First-principles data

Cu2HgGeS2Se2(110) surface (Fmm2), 8.4 Å slab
functional: hybrid DFT (HSE06)
electron affinity (EA): 5.70 eV

ZnTa2O6 (Imm2), (100) surface, 8.4 Å film
functional: r²SCAN+rVV10
electron affinity (EA): 3.52 eV

ZnAs2 (P43212), (001) surface, 9.7 Å film
functional: HSEsol
electron affinity (EA): 3.42 eV

Al4CO4 (Cmc21), (110) surface, 9.6 Å film
functional: DFT (r2SCAN)
electron affinity (EA): 3.82 eV

Ca4PbTe5(110) surface (I4/mmm), 9.5 Å slab
functional: hybrid DFT (HSE06)
electron affinity (EA): 3.02 eV

RbAg2Cl3 (Immm), (010) surface, 8.2 Å film
functional: hybrid DFT (HSE06)
electron affinity (EA): 2.95 eV

Ga4AlSb5 (I-4), (100) surface, 4.8 Å film
functional: DFT (r2SCAN)
electron affinity (EA): 4.35 eV

InGa3N3As(010) surface (Cm), 3.5 Å slab
functional: optB88-vdW
electron affinity (EA): 3.66 eV